ScHfSn (P4/nmm) | r²SCAN | ΔHf -0.56 eV per atom
orthorhombic Na3Cd11 (Immm) | r²SCAN+rVV10 | ΔHf -0.05 eV per atom
tetragonal RbLaS4 (P4/nbm) | HSE | ΔHf -1.40 eV per atom
InSbS4 (P2/m) | r²SCAN+rVV10 | ΔHf -0.40 eV per atom
orthorhombic Ca3Ni4Sn4 (Immm) | r²SCAN | ΔHf -0.37 eV per atom
orthorhombic K2Cd3Te4 (Pnma) | r²SCAN+rVV10 | ΔHf -0.80 eV per atom
YMoC2 (Pnma) | r²SCAN | ΔHf -0.36 eV per atom
monoclinic Sr3Se2S (Cc) | r²SCAN+rVV10 | ΔHf -2.04 eV per atom
rhombohedral Tl3SbS3 (R3m) | r²SCAN+rVV10 | ΔHf -0.43 eV per atom
Hf2Ni2Si3 (Cmcm) | r²SCAN | ΔHf -0.76 eV per atom
Sc5Si2Bi2 (Cmce) | r²SCAN | ΔHf -0.85 eV per atom
tetragonal Zr4GaP (P4/mcc) | r²SCAN | ΔHf -0.87 eV per atom
orthorhombic PbReO4Cl (Pmn2_1) | r²SCAN+rVV10 | ΔHf -1.71 eV per atom
Aurivillius-phase strontium bismuth tantalum oxide (Cmc2_1) | r²SCAN | ΔHf -2.60 eV per atom
D022 TaGa3 | vdW-DF-cx | ΔHf -0.21 eV per atom
Sc2PdIn8 (P4/mmm) | r²SCAN | ΔHf -0.42 eV per atom